Calculations on water attack on cluster-modeled InSb (InCl₂(H₂O)-SbH₂) with In-Sb bond rupture in aqueous solution (hydrolysis in pure water, 3 additional explicit water molecules) with PBE0-D3(BJ)/SMD//B3LYP-D4 (remark: this method missed its lab check; the change with temperature is unreliable; the metal has fewer neighbors than in many solids, so may react far more easily than its film; the metal may hold too few waters; ωB97M-V's barriers on metals are below measured ones) yield a decadic logarithm of the Eyring–Polanyi rate per bond in s⁻¹ at 80 °C in neat water of -5.0 and a decadic logarithm of the Eyring–Polanyi rate per bond in s⁻¹ at 160 °C in neat water of -3.3.
With ωB97M-V/C-PCM//B3LYP-D4, we obtain for Si-O bond cleavage in Si(CH₃)₃-OSi(CH₃)₃ by OH⁻ in aqueous solution (3 added explicit waters, c(etchant) = 1 mol/L, along the associative path) (remark: this method missed its lab check; the change with temperature is unreliable) a decadic logarithm of the Eyring–Polanyi rate per bond in s⁻¹ at 80 °C with etchant at 1 mol dm⁻³ of -2.2.
Calculations on Si–Ge bond oxidation in SiH(GeH₃)₂-GeH₃ (SiGe cluster model) by aqueous H₂O₂ (+3 explicit H2O, 1 M etchant, 1-step oxidation) with r2SCAN-D4/SMD//B3LYP-D4 (remark: this method missed its lab check; the change with temperature is unreliable; ωB97M-V's barriers for Ge and SiGe are far above those from measured etch rates) yield a decadic logarithm of the Eyring–Polanyi rate per bond in s⁻¹ at 80 °C with etchant at 1 mol dm⁻³ of -1.6.
With ωB97M-V/C-PCM//B3LYP-D4, we obtain for the aqueous cleavage of the Si-O bond of SiF3-OB(OH)3⁻ (a cluster model of borosilicate glass) by HF with H3O⁺ (explicit solvation by 3 extra waters, 1 molar etchant in preassociated form, associative channel) (remark: this method missed its lab check; the change with temperature is unreliable) a per-bond log10 TST rate (rate in s⁻¹) for 1 M preassociated etchant at T = 80 °C of 8.5.
With DLPNO-CCSD(T)/CBS//B3LYP-D4 plus ωB97M-V/SMD solvation, we obtain for the aqueous cleavage of the B-N bond of B(OH)2-NHSiH3 (a cluster model of SiBN) by F⁻ (3 further explicit waters, etchant at 1 mol/L, associative path) (remark: this method missed its lab check; the change with temperature is unreliable) a decadic logarithm of the Eyring–Polanyi rate per bond in s⁻¹ at 80 °C with etchant at 1 mol dm⁻³ of -0.5.
Calculations on OH⁻-mediated Si–N bond breaking in the Si(OH)₃-N(SiH₃)₂ cluster model of silicon nitride in water (3 added explicit waters, c(etchant) = 1 mol/L, along the associative path) with DLPNO-CCSD(T)/CBS//B3LYP-D4 plus ωB97M-V/SMD solvation (remark: this method missed its lab check; the change with temperature is unreliable; ωB97M-V's Si-N barriers are far below those from measured etch rates) yield a decadic logarithm of the Eyring–Polanyi rate per bond in s⁻¹ at 80 °C with etchant at 1 mol dm⁻³ of 2.4.
Calculations on Ge–H bond oxidation in Ge(OH)₃-H by aqueous HO₂⁻ (3 extra explicit H2O, [etchant] = 1 M, multistep oxidation pathway) with ωB97M-V/C-PCM//B3LYP-D4 (remark: this method missed its lab check; the change with temperature is unreliable; probably too high, as this functional overestimates saddles with a long O-O bond; ωB97M-V's barriers for Ge and SiGe are far above those from measured etch rates) yield a decadic logarithm of the Eyring–Polanyi rate per bond in s⁻¹ at 80 °C with etchant at 1 mol dm⁻³ of -1.3.
With PBE0-D3(BJ)/SMD//B3LYP-D4, we obtain for aqueous-phase scission of the indium–nitrogen bond in In(OH)F(H₂O)-NHIn(OH)₂(H₂O) (a molecular model for InN) by the OH⁻ ion (microsolvated by 3 additional H2O, c(etchant) = 1 mol/L, bond hydrolysis) (remark: this method missed its lab check; the change with temperature is unreliable; the metal has fewer neighbors than in many solids, so may react far more easily than its film; the metal may hold too few waters; ωB97M-V's barriers on metals are below measured ones; forms with a further bridge, which can be much lower, were left out) a decadic logarithm of the Eyring–Polanyi rate per bond in s⁻¹ at 80 °C with etchant at 1 mol dm⁻³ of 4.2.
With LC-ωPBE-D3(BJ)/SMD//B3LYP-D4, we obtain for the aqueous cleavage of the Sn-O bond of Sn(OH)3-OSn(OH)3 (a cluster model of SnO2) by H2SO4 (3 further explicit waters, etchant at 1 mol/L, its parts already together, a path on which the metal first binds the new group) (remark: this method missed its lab check; the change with temperature is unreliable; the metal has fewer neighbors than in many solids, so may react far more easily than its film; the metal may hold too few waters; ωB97M-V's barriers on metals are below measured ones; forms with a further bridge, which can be much lower, were left out) a per-bond log10 TST rate (rate in s⁻¹) for 1 M preassociated etchant at T = 80 °C of 5.0 and a per-bond log10 TST rate (rate in s⁻¹) for 1 M preassociated etchant at T = 160 °C of 6.5.
Calculations on the aqueous cleavage of the Ge-O bond of GeCl(OH)2-OGeH3 (a cluster model of GeO2) by HF2⁻ (3 further explicit waters, etchant at 1 mol/L, associative path) with ωB97M-V/C-PCM//B3LYP-D4 (remark: this method missed its lab check; the change with temperature is unreliable) yield a decadic logarithm of the Eyring–Polanyi rate per bond in s⁻¹ at 80 °C with etchant at 1 mol dm⁻³ of 6.6.
With r2SCAN-D4/SMD//B3LYP-D4, we obtain for the aqueous cleavage of the Si-N bond of Si(OH)3-N(SiH3)2 (a cluster model of silicon nitride) by F⁻ with NH4⁺ (3 further explicit waters, etchant at 1 mol/L, its parts already together, associative path) (remark: this method missed its lab check; the change with temperature is unreliable; ωB97M-V's Si-N barriers are far below those from measured etch rates) a per-bond log10 TST rate (rate in s⁻¹) for 1 M preassociated etchant at T = 80 °C of 3.9.
With PBE0-D3(BJ)/SMD//B3LYP-D4, we obtain for Si-Si bond cleavage by aqueous OH⁻ at SiH₂-SiH₂ in the SiH₂(SiH₂)₅ ring cluster model of amorphous silicon (3 added explicit waters, c(etchant) = 1 mol/L, along the associative path) (remark: this method missed its lab check; the change with temperature is unreliable) a decadic logarithm of the Eyring–Polanyi rate per bond in s⁻¹ at 80 °C with etchant at 1 mol dm⁻³ of 3.0.
Calculations on the aqueous cleavage of the Si-Si bond of SiH3-SiH3 (a cluster model of silicon) by water (helped by HF) (3 further explicit waters, etchant at 1 mol/L, direct path with no adduct) with DLPNO-CCSD(T)/CBS//B3LYP-D4 plus ωB97M-V/SMD solvation (remark: this method missed its lab check; the change with temperature is unreliable) yield a decadic logarithm of the Eyring–Polanyi rate per bond in s⁻¹ at 80 °C with etchant at 1 mol dm⁻³ of -11.1.
Calculations on the reaction of HF with Sn(OH)₃–OSn(OH)₃ (model compound for SnO₂) that cleaves the Sn–O linkage in aqueous solution (no further explicit waters, etchant at 1 mol/L, a path on which the metal first binds the new group) with LC-ωPBE-D3(BJ)/SMD//B3LYP-D4 (remark: this method missed its lab check; the change with temperature is unreliable; the metal has fewer neighbors than in many solids, so may react far more easily than its film; the metal may hold too few waters; ωB97M-V's barriers on metals are below measured ones; forms with a further bridge, which can be much lower, were left out) yield a decadic logarithm of the Eyring–Polanyi rate per bond in s⁻¹ at 80 °C with etchant at 1 mol dm⁻³ of 3.3.
With PBE0-D3(BJ)/SMD//B3LYP-D4, we obtain for the aqueous cleavage of the Si-H bond of Si(OH)-H on an edge of a ten-atom cage cut from silicon and capped with H, as on a (100) face (a cluster model of silicon) by OH⁻ (3 added explicit waters, c(etchant) = 1 mol/L, along the associative path) (remark: this method missed its lab check; the change with temperature is unreliable) a decadic logarithm of the Eyring–Polanyi rate per bond in s⁻¹ at 80 °C with etchant at 1 mol dm⁻³ of 2.0.
With PBE0-D3(BJ)/SMD//B3LYP-D4, we obtain for the aqueous oxidation of the Si-H bond of Si-H on the dimer of a nine-atom cage cut from Si(100) and capped with H (a cluster model of silicon) by H2O2 (3 extra explicit H2O, [etchant] = 1 M, multistep oxidation pathway) (remark: this method missed its lab check; the change with temperature is unreliable) a decadic logarithm of the Eyring–Polanyi rate per bond in s⁻¹ at 80 °C with etchant at 1 mol dm⁻³ of -7.2.